{"formula": "RhAuGeS₄", "sg": "Imma", "case": "(100) biaxial strain, ε = -1.5%", "xc": "HSE06 hybrid DFT", "calculated E_g (direct) [eV]": 1.506, "E_strain [meV/atom]": 5.075, "average in-plane stress (tensile positive) [GPa]": -2.919}
{"formula": "ordered In₀.₇₅Ga₀.₂₅As", "sg": "Amm2", "case": "(001) biaxial strain, ε = +3%", "xc": "PET-MAD-S 1.6 (machine-learned potential)", "V/N [Å³/atom]": 29.2}